DFT results

K2CdGeS4 [I-42m]
functional: HSE06
calculated band gap: 3.73 eV

Ca5Au2N4 [P4/ncc]
functional: HSE06
calculated band gap: 1.13 eV

Be2Ge2AsP3 [C2]
functional: r²SCAN+rVV10
calculated band gap: 0.99 eV

Hg2Zn2TeS3 [C2]
functional: r²SCAN+rVV10
calculated band gap: 0.72 eV

KPtAg [Imma]
functional: r2SCAN
calculated band gap: 0.00 eV

Pb5TeO8 [P2_1/c]
functional: HSE06
calculated band gap: 3.24 eV

Li2MgTiO4 [C2]
functional: HSE06
calculated band gap: 3.78 eV

KSrCu2Te4 [I4mm]
functional: r²SCAN+rVV10
calculated band gap: 0.00 eV